Calculated properties

[DFT (LDA)] ordered AlP₀.₅Sb₀.₅ [R3m, no. 160] (remark: without LO-TO splitting): ω_max(Γ) = 423 cm⁻¹
[MACE-MPA-0 (machine-learned potential)] Al₄HfZrC₅ [R3m, no. 160], -1.6% biaxial strain in the (0001) plane: cell volume per atom = 11.8 Å³/atom
[PBEsol+D3] InSbSe₂Te [R3m, no. 160] (remark: doubtful: the gap is so narrow that the bands may be crossed or inverted): theoretical smallest valence-to-conduction band gap at the same k-point = 0.276 eV
[DFT-PBEsol] TiSnS₄ [Pc, no. 7], +2.4% biaxial strain in the (001) plane, other dimensions held: mean NN distance = 2.454 Å, min. Ti–1NN distance = 2.375 Å